r²SCAN predicts that B20 PdAl (remark: not checked against measurements) has an electron-phonon coupling parameter of 0.210, an electron–phonon transport coupling parameter of 0.213 and a logarithmically averaged phonon energy ħω_log of 20.9 meV.
r2SCAN with spin–orbit coupling gives B2 RuGa (remark: not checked against measurements) an electron-phonon coupling parameter of 0.496, an electron–phonon transport coupling parameter of 0.565 and a logarithmically averaged phonon energy ħω_log of 14.8 meV.
r2SCAN with spin–orbit coupling gives NbAu$_{2}$ (P6/mmm) (remark: not checked against measurements; the phonons aren't converged; the lattice has imaginary phonons at 295 K in one or more functionals) an electron-phonon coupling parameter of 0.488, a λ$_{tr}$ (∥ a) of 0.237, a λ$_{tr}$ along the c axis of 1.73 and a logarithmically averaged phonon energy ħω_log of 8.74 meV.
r2SCAN with spin–orbit coupling gives SrCu$_{2}$Si$_{2}$ (I4/mmm) (remark: not checked against measurements) an electron-phonon coupling parameter of 0.298, a λ$_{tr}$ (∥ a) of 0.319, a λ$_{tr}$ along the c axis of 0.302 and a logarithmically averaged phonon energy ħω_log of 20.3 meV.
r²SCAN predicts that LuOs$_{2}$Si$_{2}$ (I4/mmm) (remark: not checked against measurements) has an electron-phonon coupling parameter of 0.382, a λ$_{tr}$ (∥ a) of 0.402, a λ$_{tr}$ along the c axis of 0.430 and a logarithmically averaged phonon energy ħω_log of 15.6 meV.
RPBE predicts that Li$_{2}$AuGa (F$\bar{4}$3m) (remark: not checked against measurements) has an electron-phonon coupling parameter of 0.516, an electron–phonon transport coupling parameter of 0.514 and a logarithmically averaged phonon energy ħω_log of 10.9 meV.
GGA-PBEsol predicts that L12 Pt$_{3}$Ag (Pm$\bar{3}$m) (remark: not checked against measurements) has an electron-phonon coupling parameter of 0.352, an electron–phonon transport coupling parameter of 0.326 and a logarithmically averaged phonon energy ħω_log of 11.9 meV.
RPBE gives CaCu4In (F-43m) (remark: not checked against measurements) an electron-phonon coupling parameter of 0.383, an electron–phonon transport coupling parameter of 0.376 and a logarithmically averaged phonon energy ħω_log of 12.8 meV.
GGA-PBEsol gives CrB-type vanadium monoboride (remark: not checked against measurements) an electron-phonon coupling parameter of 0.184, a λ$_{tr}$ (∥ a) of 0.180, a λ$_{tr}$ (∥ b) of 0.188, a λ$_{tr}$ along the c axis of 0.184 and a logarithmically averaged phonon energy ħω_log of 43.1 meV.
r²SCAN gives hcp metallic lead (remark: not checked against measurements; the phonons aren't converged; the lattice has imaginary phonons at 295 K in one or more functionals) an electron-phonon coupling parameter of 2.08, a λ$_{tr}$ (∥ a) of 1.86, a λ$_{tr}$ along the c axis of 1.96 and a logarithmically averaged phonon energy ħω_log of 3.98 meV. As measured, Pb (phase not stated) has an electron–phonon coupling constant of 1.55 (recommended thermodynamic lambda).
RPBE gives gamma-MoNi$_{3}$ (in the setting with a < b) (remark: not checked against measurements) an electron-phonon coupling parameter of 0.308, a λ$_{tr}$ (∥ a) of 0.336, a λ$_{tr}$ (∥ b) of 0.300, a λ$_{tr}$ along the c axis of 0.328 and a logarithmically averaged phonon energy ħω_log of 20.5 meV.
r2SCAN with spin–orbit coupling predicts that Mo3B2 (P4/mbm) (remark: not checked against measurements) has an electron-phonon coupling parameter of 0.670, a λ$_{tr}$ (∥ a) of 0.667, a λ$_{tr}$ along the c axis of 0.698 and a logarithmically averaged phonon energy ħω_log of 26.5 meV.
GGA-PBEsol gives LiNi2Si (Fm-3m) (remark: not checked against measurements) an electron-phonon coupling parameter of 0.267, an electron–phonon transport coupling parameter of 0.291 and a logarithmically averaged phonon energy ħω_log of 19.8 meV.
GGA-PBEsol gives D022 Al3Ti (I4/mmm) (D022 structure) (remark: not checked against measurements) an electron-phonon coupling parameter of 0.162, a λ$_{tr}$ (∥ a) of 0.180, a λ$_{tr}$ along the c axis of 0.160 and a logarithmically averaged phonon energy ħω_log of 30.0 meV.
r²SCAN gives CrB-type scandium monosilicide (remark: not checked against measurements) an electron-phonon coupling parameter of 0.240, a λ$_{tr}$ (∥ a) of 0.258, a λ$_{tr}$ (∥ b) of 0.245, a λ$_{tr}$ along the c axis of 0.287 and a logarithmically averaged phonon energy ħω_log of 28.2 meV.
r²SCAN gives YAu$_{2}$Si$_{2}$ (I4/mmm) (remark: not checked against measurements) an electron-phonon coupling parameter of 0.401, a λ$_{tr}$ (∥ a) of 0.430, a λ$_{tr}$ along the c axis of 0.388 and a logarithmically averaged phonon energy ħω_log of 12.6 meV.